LAK on r2SCAN geometries gives an H atom (neighbours In at 2.18 Å (which has 5 O); nearest O at 2.67 and 2.68 Å; H at 0.884 Å) at an O vacancy holding two H (charge +1; as H2; the missing O was bonded to 2 In, 1 Ga and 1 Zn; nearest metals Zn at 2.2 Å, Ga at 2.3 Å, In at 2.6 Å, In at 2.6 Å and Ga at 3.2 Å) in amorphous InGaZnO4 with a low mass density of 4.75 g cm⁻³ (remark: not checked against measurements; a learned potential made the glass; this form is never the stable one in HSE06) a ¹H Fermi contact hyperfine coupling of 264 MHz, a principal value of A(¹H) with the smallest magnitude of 257 MHz, an A_mid(¹H) (hyperfine principal value of intermediate magnitude) of 260 MHz and a largest-magnitude eigenvalue of the ¹H hyperfine matrix of 274 MHz.